## Si(111), with one H on each top Si atom, etch step (*Si)3SiF + HF(g) + HF(g) → (*Si)2SiF2 + *SiH + HF(g) (HF breaking the Si-Si back bond, with a second HF as the proton's relay), 1.15 nm² cell
transition-state theory on RPBE//r²SCAN+rVV10 results
remark: r2SCAN+rVV10 missed its lab check on barriers
log10 of the rate constant of crossing the barrier in s⁻¹ (from the adsorbed state, 25 °C): -20.6

## otherwise H-covered Ge(001)-2×1, strained by −3.0% in its plane, reaction Cl* + H* → HCl(g) (recombinative desorption) at the two atoms of one dimer (Ge-Cl and Ge-H), 2.41 nm² cell
transition-state theory on HSE06-D3(BJ)//r²SCAN+rVV10 with a ωB97M-V cluster correction results
remark: r2SCAN+rVV10 missed its lab check on barriers; the products lie above the transition state
log10 of the rate constant of crossing the barrier in s⁻¹ (300 °C): -3.8
log10 of the rate constant of crossing the barrier in s⁻¹ (400 °C): -1.3
log10 of the rate constant of crossing the barrier in s⁻¹ (500 °C): 0.6

## α-cristobalite SiO2(101) with 4.9 single silanols per nm², reaction O-H* + SiH2I2 → O-SiH2I* + HI (first ligand exchange), 1.63 nm² cell
transition-state theory on HSE06-D3(BJ)//r²SCAN+rVV10 results
remark: r2SCAN+rVV10 missed its lab check on barriers
log10 of the rate constant of crossing the barrier in s⁻¹ (from the adsorbed state, 300 °C): 5.4
log10 of the rate constant of crossing the barrier in s⁻¹ (from the adsorbed state, 400 °C): 6.4

## H-terminated Si(001)-(2×1) except at the reaction site, reaction AsH2* + H* → AsH* + H2(g) (elimination from an adsorbed fragment; the group's H leaves with the other site's H) at the two atoms of one dimer (Ge-AsH2 and Ge-H), 2.36 nm² cell
transition-state theory on rev-vdW-DF2//r²SCAN+rVV10 results
remark: not checked against measurements; a spin crossing wasn't calculated; its electronic state is in doubt
log10 of the rate constant of crossing the barrier in s⁻¹ (400 °C): 2.6
log10 of the rate constant of crossing the barrier in s⁻¹ (600 °C): 5.3
log10 of the rate constant of crossing the barrier in s⁻¹ (800 °C): 7.0
log10 of the rate constant of crossing the barrier in s⁻¹ (1000 °C): 8.1

## a-Si3N4 with coverages of 4.3 nm⁻² for F and 4.3 nm⁻² for NH, etch step (*N)2SiF2 + HF(g) + NH3(g) → (*N)SiF3 + *NH + NH3(g) (HF breaking the Si-N back bond, with NH3 as the proton's relay; once the site has reacted with 1 HF), at the Si that starts bonded to F at 1.58, F at 1.58, N at 1.72 and N at 1.74 Å, whose 1.72 Å bond breaks, 1.16 nm² cell
transition-state theory on rev-vdW-DF2//r²SCAN+rVV10 results
remark: r2SCAN+rVV10 missed its lab check on barriers; a higher saddle may lie on the way; a lower adsorbed state, with the proton already passed, may exist; its edge-sharing tetrahedra may be unusually reactive; one patch of a glass that a learned potential made; one site of one small amorphous model; the surface is metastable, as it has a lower form
log10 of the rate constant of crossing the barrier in s⁻¹ (from the adsorbed state, 25 °C): -1.2
log10 of the rate constant of crossing the barrier in s⁻¹ (from the adsorbed state, 250 °C): 4.5
log10 of the rate constant of crossing the barrier in s⁻¹ (from the adsorbed state, 600 °C): 7.5

## clean (0001) face of α-phase Al2O3, etch step *OH + *OH → *O + H2O(g) (H2O forming from OH and a neighbouring OH; once the site has reacted with 2 HBr), 1.37 nm² cell
transition-state theory on HSE06-D3(BJ)//r²SCAN+rVV10 results
remark: not checked against measurements; the initial surface may have a lower form; the products lie above the transition state
log10 of the rate constant of crossing the barrier in s⁻¹ (25 °C): -11.9
log10 of the rate constant of crossing the barrier in s⁻¹ (250 °C): -1.0
log10 of the rate constant of crossing the barrier in s⁻¹ (600 °C): 4.9